DFT results

Within r2SCAN, Zr2TaMo [P4mm] is found to have an absorptive part ε2 of the interband dielectric function averaged from 800 to 2500 nm of 47. LaScMg2Ag4 [R-3m] was studied in r2SCAN, where its K0 equals 64 GPa. Within r²SCAN+U, BaLaCuRuO6 [I-4] is found to have a nearest-neighbour bond length d(Ru–O) of 1.95 Å, a nearest-neighbour bond length d(Cu–O) of 1.99 Å, a nearest-neighbour bond length d(La–O) of 2.49 Å and a nearest-neighbour bond length d(Ba–O) of 2.73 Å. LiPd2O4 [Imma] was studied in r2SCAN, where its spacing between the uppermost valence band and the next one of like spin equals 0.00 eV. Within r²SCAN+U, Ba3MnGe2O8 [P-3m1] is found to have a calculated direct band gap of 3.57 eV. La6Ti2O5S8 [P21/m] was studied in r2SCAN, where its energy above the ground-state hull equals 3 meV/atom, its atomisation energy per atom equals 6.24 eV per atom and its calculated density equals 5.02 g/cm³. π-ErBO3 was studied in r²SCAN shifted to the HSE06 gap, where its zero-frequency electronic refractive index equals 1.78, its clamped-ion dielectric permittivity ε(∞) equals 3.17, its real part of the complex refractive index at 589 nm equals 1.80, its optical birefringence (λ → ∞) equals 0.010, its birefringence at 589 nm equals 0.010 and its V-number equals 71. As measured, ErBO3 (phase not stated) has a refractive index of 1.825 (at 589 nm, greatest principal value). TaV2B [Cmcm] was studied in r2SCAN, where its magnitude of e²qQ/h at the V site equals 3.20 MHz, its highest ν_NQR(V) equals 0.623 MHz, its Vzz(B) equals 0.25 ×10²¹ V/m², its (Vxx − Vyy)/Vzz at the B site equals 0.62, its magnitude of e²qQ/h at the B site equals 0.246 MHz and its highest ν_NQR(B) equals 0.131 MHz. Within r2SCAN, Sr3Mg2Al7 [R-3m] is found to have a mean Bader basin volume V_Bader of Sr of 20.1 Å^3, a mean Bader basin volume V_Bader of Mg of 8.2 Å^3 and a mean Bader basin volume V_Bader of Al of 28.6 Å^3. Within r²SCAN shifted to the HSE06 gap, CaPuO4 [R-3m] is found to have a calculated energy difference ΔE (absorption onset minus band gap) of 0.78 eV, a threshold energy for direct absorption of 10 per micrometer of 2.43 eV, an optical absorption coefficient for vertical transitions at a wavelength of 589 nm of 0.39 per μm and a photovoltaic efficiency limit of a 0.5 μm film from direct optical transitions of 12.3 %. Within r²SCAN+rVV10, H2PoCl6 [C2/c] is found to have a mean Bader basin volume V_Bader of H of 4.4 Å^3, a mean Bader basin volume V_Bader of Po of 19.1 Å^3 and a mean Bader basin volume V_Bader of Cl of 32.0 Å^3. Within r2SCAN, ZrTaAlC [P-3m1] is found to have a CIE L* of 72, an a* coordinate in CIELAB color space of 3, a CIE b* of -1 and a CIELAB chroma C* of 3.